* amorphous InGaZnO4 generated with a cooling rate of 270 K/ps, Zn atom (bonded to 5 O; 2.50 Å from the defect) at interstitial H (charge -1; as H on metal; nearest metals In at 1.8 Å, Zn at 2.0 Å, Zn at 2.5 Å, Ga at 3.2 Å and Zn at 3.2 Å): LAK on r²SCAN geometries (remark: such values missed their lab check; a learned potential made the glass; usually not the lowest form at this charge; includes a lasting rearrangement of the glass) QCC C_Q for Zn-67 23.3 MHz
* amorphous InZnO_x (In/Zn = 1/3), Zn atom (bonded to 4 O; 3.58 Å from the defect) (the lower in coupling of 2 such) at interstitial H (charge -1; as H on metal; nearest metals Zn at 1.7 Å, Zn at 1.7 Å, Zn at 2.6 Å, Zn at 2.6 Å and Zn at 2.7 Å): HSE06 on r²SCAN geometries (remark: such values missed their lab check; a learned potential made the glass; usually not the lowest form at this charge; the sign means little, as η is near 1) QCC C_Q for Zn-67 -24.2 MHz
* amorphous In-Zn oxide (In:Zn = 1:5), Zn atom (bonded to 4 O; 3.02 Å from the defect) at interstitial H (charge -1; as H on metal; nearest metals Zn at 1.6 Å, Zn at 1.9 Å, Zn at 2.4 Å, Zn at 2.4 Å and Zn at 2.9 Å): HSE06 on r²SCAN geometries (remark: such values missed their lab check; a learned potential made the glass; usually not the lowest form at this charge) QCC C_Q for Zn-67 17.6 MHz
* a-InGaZnO (In:Ga:Zn = 1:1:4), Zn atom (bonded to 4 O at 1.92 to 2.14 Å), no defects, quench #3: HSE06 on r²SCAN geometries (remark: such values missed their lab check; a learned potential made the glass) QCC C_Q for Zn-67 -23.7 MHz